Simulation summary

We ran MS1 on Co1 Ir2 W1 (I4/mmm) (moments aligned ↑↑↓↓) and found that its density of states within about 0.4 eV of the Fermi energy is 0.554 states/eV per atom and its largest on-site spin moment is 1.751 μB.

We ran r2SCAN+rVV10 on Se2 Te6 Ti1 Zr3 (P2/m) and found that its density of states within about 0.4 eV of the Fermi energy is 0.297 states/eV per atom.

We ran DFT-PBEsol on Pt6 Ta7 (R3̄m) (-1.5% axial strain along [112̄0] at fixed cross-section) and found that its density of states within about 0.4 eV of the Fermi energy is 0.684 states/eV per atom, its E_strained − E_unstrained is 6.103 meV per atom and its uniaxial stress σ (positive in tension) is -8.097 GPa.

When C5 Ti2 W1 Zr2 (R3̄m) (ordered, space group R3̄m, 0% unlike pairs) is calculated with hybrid DFT (HSE06), the density of states within about 0.4 eV of the Fermi energy is 0.174 states/eV per atom.

We ran HISS on Ga2 Lu9 Zn1 (Cmmm) (using the Y₉ZnGa₂ cell parameters) and found that its density of states within about 0.4 eV of the Fermi energy is 0.790 states/eV per atom.

We ran OFR2 on Cr6Al2GaB6 (C2/m) (+3% biaxial strain in the (100) plane, other dimensions held) and found that its density of states within about 0.4 eV of the Fermi energy is 0.662 states/eV per atom.

We ran hybrid DFT (HSE06) on C1 W3 (Pnma) and found that its density of states within about 0.4 eV of the Fermi energy is 0.282 states/eV per atom.

When Ni8 Zr1 (I4/mmm) (ferromagnetic (001) sheets with alternating magnetization) is calculated with TASK, the density of states within about 0.4 eV of the Fermi energy is 1.430 states/eV per atom and the largest on-site spin moment is 0.049 μB.

When NbCo3NiAg (Cm) (Cm order with 42% unlike pairs) is calculated with hybrid DFT (HSE06), the density of states within about 0.4 eV of the Fermi energy is 0.373 states/eV per atom, the DOS spin polarization near E_F is -7.96 % and the largest on-site spin moment is 2.043 μB.

We ran rev-vdW-DF2 on Ge5 Te6 (R3̄m) (biaxially strained by +2% in the (0001) plane, cell otherwise fixed) and found that its density of states within about 0.4 eV of the Fermi energy is 0.554 states/eV per atom, its E_strained − E_unstrained is 6.784 meV per atom and its average in-plane normal stress (+ tensile, − compressive) is 1.780 GPa.

When Hf1 Nb2 O9 Pb3 (P3̄m1) is calculated with GAM, the density of states within about 0.4 eV of the Fermi energy is 0.358 states/eV per atom.

We ran hybrid DFT (HSE06) on Sc3As2Bi (P63/mmc) (on the lattice of Sc3P2Bi) and found that its density of states within about 0.4 eV of the Fermi energy is 0.242 states/eV per atom.

We ran WC on O2 Pb1 (Pnma) and found that its density of states within about 0.4 eV of the Fermi energy is 0.567 states/eV per atom.

We ran hybrid DFT (HSE06) on Ag2 P4 Pb3 Zn2 (P3̄m1) and found that its density of states within about 0.4 eV of the Fermi energy is 0.105 states/eV per atom.

We ran r2SCAN+D3(BJ) on W3ZrS7Te (P3m1) (+1.6% biaxial strain in the (0001) plane) and found that its density of states within about 0.4 eV of the Fermi energy is 0.169 states/eV per atom, its E_strained − E_unstrained is 7.677 meV per atom and its average in-plane normal stress (+ tensile, − compressive) is 3.824 GPa.

When Al1 As4 In6 P3 (R3m) (at p = 3 GPa) is calculated with MS1, the density of states within about 0.4 eV of the Fermi energy is 0.398 states/eV per atom.